Al₂CO (aluminum monoxycarbide) in R3̄m, biaxially strained by +3% in the (112̄0) plane by DFT-PBEsol → energy relative to the unstrained cell 21.86 meV/atom, mean in-plane stress, positive in tension 11.00 GPa
Nb₃Ir in Pm3̄n, biaxially strained by +0.5% in the (001) plane by AM05 → density of states within about 0.2 eV of the Fermi level 0.672 states/eV per atom, energy relative to the unstrained cell 1.282 meV/atom, mean in-plane stress, positive in tension 2.574 GPa